Simulation summary

crystal & case & functional & remark & Hf 4f7/2 XPS peak position on a binding-energy scale zeroed at the adsorbate-free surface's vacuum level and calibrated with one measured line [eV] \\
\hline
a-HfO2 with OH coverage of 6.7 nm⁻² & Hf atom (in C11H24HfN3; bonded to 3 N and 5 C, and to 2 O of the surface) of reacted HfCp(NMe2)3 (split into C9H17HfN2 (on O) and C2H7N (with H from the slab, with no bond to the surface)), coverage 0.84 per nm² & HSE06 ΔSCF on r2SCAN+rVV10 geometries & its lab check passed, but had no case like this; one small patch, and a learned potential made the glass; its calibration, in a metal, may not carry over; other products may be lower; less sure for a transition metal in a compound & 19.93 \\
surface of dried amorphous SiO2, with exposed Si atoms under strain and 1.4 free OH per square nanometre & Hf atom (in HfI4; bonded to 4 I, and to O of the surface) of reacted HfI4 (inserted into a surface Si-O bond), coverage 0.69 per nm² & PBEsol ΔSCF on r2SCAN+rVV10 geometries & its lab check passed, but had no case like this; one small patch, and a learned potential made the glass; the surface is metastable, as it has a lower form; its calibration, in a metal, may not carry over; other products may be lower; less sure for a transition metal in a compound & 22.35 \\